Simulation summary

| Formula | System | Functional | Remark | Ru 3d5/2 binding energy shift relative to the substrate peak [eV] | Ru 3d5/2 CLS in the initial-state approximation, relative to the substrate peak [eV] | Final-state term of ΔE_B(Ru 3d5/2) relative to the substrate peak [eV] |
|---|---|---|---|---|---|---|
| clean (110)-oriented RuAl surface | surface Ru atom (bonded to 6 Al and 4 Ru, and to Cl and Mo of the adsorbate; 0.3 Å above the adsorbate-free surface's top heavy atom) beside intact adsorbed MoO2Cl2, adsorption density 1.00 nm⁻² | r²SCAN ΔSCF on r²SCAN+rVV10 geometries | its lab check passed, but had no case like this; partly dissociated, with a bond stretched by over 18%; at best metastable, as a reacted form is lower | 0.52 | 0.60 | -0.08 |